P<sub>2</sub>S<sub>6</sub>Ti in Fdd2, neutral antisite P on the S sublattice (site 2 of 3), 36-atom cell, from the pure elements / DFT-PBEsol / defect formation enthalpy ΔH<sub>f</sub>: 2.15 eV
LaOS(110) surface in Cmce, 8.2 Å film / PBE+D3(BJ) (remark: doubtful: it includes the strain energy of another functional's geometry) / E<sub>surf</sub>: 1.11 J m-2